Computed values

Compound & Space group & System & Theory & Remark & Result \\
\hline
hexagonal BN & - & Sr$_{\mathrm{B}}$ center & DD-RSH-CAM & this method missed its lab check on levels & zero phonon line (electron capture at charge 0) 3.77 eV; relaxation energy (electron capture at charge 0) 0.85 eV; mean phonon energy (electron capture at charge 0) 127 meV; classical barrier to nonradiative capture (electron capture at charge 0) 2.52 eV; emission peak if radiative (electron capture at charge 0) 2.92 eV; emission width at 300 K (electron capture at charge 0) 0.78 eV \\
ZnTe & F-43m & Hf on Zn's site & DD-RSH-CAM & - & zero phonon line (electron capture at charge +2) 1.66 eV; relaxation energy (electron capture at charge +2) 0.18 eV; mean phonon energy (electron capture at charge +2) 21 meV; lower bound on the Huang Rhys factor (electron capture at charge +2) 8.6; classical barrier to nonradiative capture (electron capture at charge +2) 3.08 eV; emission peak if radiative (electron capture at charge +2) 1.49 eV \\
ordered Hf$_{0.5}$Zr$_{0.5}$O$_{2}$ & No. 4 & Mg$_{\mathrm{Zr}}$ center, chemically ordered alloy & r2SCAN with HSE06 band edges & - & zero phonon line (electron capture at charge 0) 4.33 eV; relaxation energy (electron capture at charge 0) 3.79 eV; mean phonon energy (electron capture at charge 0) 61 meV; lower bound on the Huang Rhys factor (electron capture at charge 0) 61.9; classical barrier to nonradiative capture (electron capture at charge 0) 0.02 eV \\
ordered Sc$_{0.125}$Al$_{0.875}$N & No. 8 & Zn$_{\mathrm{Sc}}$ center, chemically ordered alloy & r2SCAN with HSE06 band edges + a polaron self-interaction correction & this method missed its lab check on levels & zero phonon line (electron capture at charge 0) 3.89 eV; relaxation energy (electron capture at charge 0) 0.51 eV; mean phonon energy (electron capture at charge 0) 75 meV; lower bound on the Huang Rhys factor (electron capture at charge 0) 6.8; classical barrier to nonradiative capture (electron capture at charge 0) 5.59 eV; emission width at 300 K (electron capture at charge 0) 0.49 eV \\
4H-SiC & - & Pb$_{\mathrm{C}}$ center, Wyckoff 2b site, 4-fold coordinated by Si, mean neighbour distance 1.88 Å & r2SCAN with HSE06 band edges & - & zero phonon line (electron capture at charge +1) 1.87 eV; relaxation energy (electron capture at charge +1) 0.35 eV; mean phonon energy (electron capture at charge +1) 82 meV; lower bound on the Huang Rhys factor (electron capture at charge +1) 4.2; classical barrier to nonradiative capture (electron capture at charge +1) 1.67 eV; emission width at 300 K (electron capture at charge +1) 0.41 eV \\
β-Ga2O3 & C2/m & vanadium (V, which isn't a vacancy) on Ga's site, on the 4i site with 6 O neighbours at a mean 2.00 Å & DD-RSH-CAM & this method missed its lab check on levels & zero phonon line (electron capture at charge +1) 2.95 eV; relaxation energy (electron capture at charge +1) 1.16 eV; mean phonon energy (electron capture at charge +1) 88 meV; lower bound on the Huang Rhys factor (electron capture at charge +1) 13.2; classical barrier to nonradiative capture (electron capture at charge +1) 0.69 eV; emission peak if radiative (electron capture at charge +1) 1.79 eV \\
ordered PbZr$_{0.5}$Ti$_{0.5}$O$_{3}$ & No. 160 & As$_{\mathrm{Zr}}$ center & r2SCAN with HSE06 band edges & this method missed its lab check on levels & zero phonon line (electron capture at charge 0) 2.14 eV; relaxation energy (electron capture at charge 0) 1.18 eV; mean phonon energy (electron capture at charge 0) 73 meV; classical barrier to nonradiative capture (electron capture at charge 0) 0.20 eV; emission width at 300 K (electron capture at charge 0) 0.73 eV \\
zinc-blende CdS & F-43m & Cr on Cd's site & HSE & this method missed its lab check on levels & zero phonon line (electron capture at charge +1) 1.25 eV; relaxation energy (electron capture at charge +1) 0.53 eV; mean phonon energy (electron capture at charge +1) 33 meV; lower bound on the Huang Rhys factor (electron capture at charge +1) 16.2; classical barrier to nonradiative capture (electron capture at charge +1) 0.25 eV; emission peak if radiative (electron capture at charge +1) 0.72 eV \\